DFT results

[LDA on r2SCAN+rVV10 geometries] short-circuited VN(111)/wz-AlN(0001)/VN(111) heterostructure with each electrode terminated by its N plane, 8 cation layers thick, rock-salt VN strained to match the film, abrupt interfaces, single domain (remark: not checked against measurements; the electrode is strained by up to 5.6%; an electrode reconstructed): out-of-plane electric field in the film (negative if it opposes the polarization) = 2.7 MV/cm
[r2SCAN+rVV10] ferroelectric Pca2_1 Hf0.5Zr0.5O2(001) film sandwiched between Ta(110) electrodes under short-circuit conditions, film: 8 cation layers, ordered alloy, single domain, electrodes: BCC Ta strained to film, interfaces: abrupt, polarization reference: cubic fluorite (remark: not checked against measurements): out-of-plane electric field in the film (negative if it opposes the polarization) = 2.1 MV/cm
[RPBE on r2SCAN+rVV10 geometries] short-circuited NbN(111)/wz-Al0.75Y0.25N(0001)/NbN(111) heterostructure with each electrode terminated by its Nb plane, monodomain ordered-alloy ferroelectric (zigzag minority-cation chains) 8 cation layers thick, B1 NbN constrained to its in-plane lattice, abrupt interfaces (remark: not checked against measurements; the electrode is strained by up to 7.4%; an electrode reconstructed): out-of-plane electric field in the film (negative if it opposes the polarization) = 1.6 MV/cm
[r2SCAN+rVV10] a shorted capacitor of wurtzite GaN (0001) between Hf-ended HfN(111) electrodes, 8 cation planes thick, rock-salt HfN strained to fit the film, single domain (remark: not checked against measurements; an interface reacted; a band edge is near the Fermi level in r2SCAN+rVV10, so carriers may spill into the film): out-of-plane electric field in the film (negative if it opposes the polarization) = -6.9 MV/cm
[PBEsol on r2SCAN+rVV10 geometries] ferroelectric Pca2_1 Hf0.5Zr0.5O2(001) film sandwiched between W(110) electrodes under short-circuit conditions, t = 8 cation layers, ordered alloy, εxx = εyy = -2%, bcc W strained to film, monodomain, abrupt interfaces, P = 0 for cubic fluorite (remark: not checked against measurements): out-of-plane electric field in the film (negative if it opposes the polarization) = 1.1 MV/cm
[PBEsol on r2SCAN+rVV10 geometries] (001)-oriented SrRuO3/P4mm-BaTiO3/SrRuO3 heterostructure with RuO2-terminated electrodes under short-circuit boundary conditions, 17 cation planes thick, ending in BaO, cubic perovskite SrRuO3 strained to fit the film, abrupt single-domain model, with La in place of all the outermost cations at its top interface, polarized away from the top interface (remark: not checked against measurements; sensitive to spin; a band edge is near the Fermi level in r2SCAN+rVV10, so carriers may spill into the film): out-of-plane electric field in the film (negative if it opposes the polarization) = -0.7 MV/cm
[PBEsol on r2SCAN+rVV10 geometries] (001)-oriented polar orthorhombic HfO2 (space group Pca2_1) between short-circuited titanium-terminated TiN(111) electrodes, d = 6 cation planes, B1-phase TiN strained to be commensurate with the film, one domain, abrupt junctions, P referred to the cubic fluorite parent phase (remark: not checked against measurements; the film is so thin that its interfaces distort its middle): out-of-plane electric field in the film (negative if it opposes the polarization) = 0.7 MV/cm
[LDA on r2SCAN+rVV10 geometries] ferroelectric Pca2_1 Hf0.5Zr0.5O2(001) film sandwiched between Mo(110) electrodes under short-circuit conditions, 8 cation planes thick, ordered alloy, bcc Mo strained to fit the film, abrupt single-domain model, polarization counted from cubic fluorite, with 1/2 O removed for each outermost cation at its top interface, polarized away from the top interface (remark: not checked against measurements): out-of-plane electric field in the film (negative if it opposes the polarization) = -0.3 MV/cm